La₄AsN₃ (Pm3̄m); GGA-PBE; highest zone-centre vibration of the computed cell: 231.4 cm⁻¹
ordered PbTe₀.₇₅S₀.₂₅ (Pm3̄m); r²SCAN; highest zone-centre vibration of the computed cell: 83.20 cm⁻¹
KAlTe₂ (I4/mcm); GGA-PBEsol; highest zone-centre vibration of the computed cell: 337.2 cm⁻¹
MoW₂Se₃Te₃, ultrathin sheet; GGA-PBEsol; highest zone-centre vibration of the computed cell: 311.2 cm⁻¹